* hafnium zirconate (#7), Ga-W pair (Ga<sub>Hf</sub>–W<sub>Hf</sub>), polar orthorhombic phase, Hf and Zr in alternate (001) planes, charge 0, spin 1/2, about C1 symmetry, nucleus: W with 7 O at 1.89 to 2.28 Å, part of the defect and with the most spin: PBEsol on HSE06 geometries (remark: transition-metal guests' couplings missed their lab check; much of the isotropic part may be the PAW potential's error; the PAW potential made test molecules' isotropic parts too large; the orbital term is left out, and may be large; the isotropic part lacks core polarization) isotropic ¹⁸³W hyperfine coupling a -111 MHz
* baddeleyite-type hafnium(IV) oxide, Si-W pair (Si<sub>Hf</sub>–W<sub>Hf</sub>), charge -1, spin 1/2, about C1 symmetry, nucleus: W with 7 O at 2.04 to 2.18 Å, part of the defect and with the most spin: DD-PBE0 on HSE06 geometries (remark: transition-metal guests' couplings missed their lab check; may be spin-contaminated; much of the isotropic part may be the PAW potential's error; the PAW potential made test molecules' isotropic parts too large; the orbital term is left out, and may be large; the isotropic part lacks core polarization) isotropic ¹⁸³W hyperfine coupling a -395 MHz